Calculated properties

crystal	system	theory	remark	result
amorphous MoO3 with 4.1 OH per nm² (a model of molybdenum's native oxide), carrying the product of O-H* + Mo(NMe2)4 → O-Mo(NMe2)3* + HNMe2	reaction Mo(NMe2)3* + H2 → MoH(NMe2)2* + HNMe2, 1.46 nm² cell	r²SCAN+rVV10	a structure isn't fully relaxed; its electronic state is in doubt; one patch of a glass that a learned potential made; the precursor's own reaction is doubtful	bond distance of the new Mo-H bond in the final state 1.73 angstrom
bare (0001) face of ruthenium	reaction C2F3O2* → C2F3O* + O* at a full inhibitor layer of CF3COOH (bound by CF3COOH → C2O2F3* + ½ H2; 6.3 per nm²), 1.57 nm² cell	transition-state theory on r²SCAN+rVV10	this method missed its lab check on layers' densities and losses; faster ways of decomposing weren't searched; the loss may only thin the layer; the product can fall back, so it assumes a further step that takes 1 s; the products may lie far above their lowest places; with estimated vibrations	log10 of the site-normalized net reaction rate in s⁻¹ at 150 °C, with competing channels neglected -9.9; log10 of the site-normalized net reaction rate in s⁻¹ at 250 °C, with competing channels neglected -8.0; log10 of the site-normalized net reaction rate in s⁻¹ at 350 °C, with competing channels neglected -6.8
bare (110) face of tungsten	reaction Hf(NMe2)4 → C8H23HfN4* + H* (by C-H scission; Hf(NMe2)4 = tetrakis(dimethylamido)hafnium) at a full inhibitor layer of imidazole (bound by imidazole → C3H3N2* + ½ H2; 6.1 per nm²), less one molecule per cell,, 1.48 nm² cell, gas at 10 Pa	transition-state theory on optB88-vdW//r²SCAN+rVV10	not checked against measurements; the inhibitors move aside, over an unknown barrier; with estimated vibrations	log10(k/s⁻¹) from the adsorbed state at 250 °C -10.2
amorphous Al2O3 film surface with an areal OH density of 7.2/nm²	reaction O-H* + GaCl3 → O-GaCl2* + HCl at a full inhibitor layer of aniline (bound by aniline + OH* → C6H6N* + H2O; 4.5 per nm²), less one molecule per cell,, 1.11 nm² cell	r²SCAN+rVV10	one patch of a glass that a learned potential made; the slab has a lower form	H–Cl distance between the reacting atoms in the transition state 1.43 angstrom; Ga–O distance between the reacting atoms in the transition state 2.06 angstrom; O–H distance between the reacting atoms in the transition state 1.47 angstrom; Ga–Cl distance between the reacting atoms in the transition state 3.45 angstrom